- 4H-silicon carbide, phosphorus substituting for silicon paired with chlorine substituting for carbon, 4H polytype, charge +1, spin 1/2, on the hexagonal site of C and the hexagonal site of Si, about Cs symmetry, nucleus: Si with 4 C at 1.89 to 1.90 Å, 2.65 Å from the atom with the most spin: DD-PBE0 on HSE06 geometries (remark: the isotropic part lacks core polarization) Fermi-contact hyperfine coupling a for silicon-29 -0.19 MHz, anisotropic ²⁹Si hyperfine constant b (A∥ = a + 2b) -1.46 MHz
- beta-silicon nitride, palladium substituting for silicon, charge -2, spin 1, about Cs symmetry, nucleus: Si with 4 N at 1.64 to 1.77 Å, 2.95 Å from the atom with the most spin, mean of 2 alike: PBEsol on HSE06 geometries (remark: the isotropic part lacks core polarization) Fermi-contact hyperfine coupling a for silicon-29 -3.24 MHz, anisotropic ²⁹Si hyperfine constant b (A∥ = a + 2b) -0.59 MHz
- diamond cubic silicon, nickel interstitial paired with a substitutional selenium atom, charge +1, spin 1/2, about Cs symmetry, nucleus: Si with 4 Si at 2.35 to 2.36 Å, 5.8 Å from the atom with the most spin, mean of 2 alike: r2SCAN on HSE06 geometries (remark: probably depends on the cell's size; the isotropic part lacks core polarization) Fermi-contact hyperfine coupling a for silicon-29 -16.4 MHz, anisotropic ²⁹Si hyperfine constant b (A∥ = a + 2b) -0.53 MHz
- α-quartz SiO2 (P3221), B on Si's site next to Zr on Si's site, charge 0, spin 1/2, about C1 symmetry, nucleus: Si with 4 O at 1.61 to 1.63 Å, 3.9 Å from the atom with the most spin: HSE06 (remark: the isotropic part lacks core polarization) Fermi-contact hyperfine coupling a for silicon-29 1.45 MHz, anisotropic ²⁹Si hyperfine constant b (A∥ = a + 2b) -0.16 MHz